Calculated properties

PdCu<sub>4</sub> intermetallic [C2/m, #12] / SevenNet-l3i5 (machine-learned potential) / incompressibility 154 GPa
MnPd<sub>8</sub> intermetallic [I4/mmm, #139] / PET-OMat-S (machine-learned potential) / volume 15.2 Å³/atom
MoTi<sub>2</sub>Ge<sub>2</sub>Si<sub>4</sub> [C222, #21], +1.5% biaxial strain in the (100) plane / r2SCAN / electronic density of states near the Fermi level (within about 0.2 eV) 0.302 states/eV per atom / strain energy per atom 7.861 meV/atom / mean in-plane stress (negative in compression) 5.715 GPa
AlGa<sub>3</sub>BAs<sub>5</sub> [R3m, #160] / r2SCAN / polycrystalline shear modulus in the Voigt-Reuss-Hill approximation 50.71 GPa / isotropic Young's modulus in the Voigt–Reuss–Hill (VRH) scheme 125.4 GPa / elastic modulus C<sub>11</sub> 146.6 GPa / elastic modulus C<sub>12</sub> 45.95 GPa / elastic modulus C<sub>13</sub> 37.55 GPa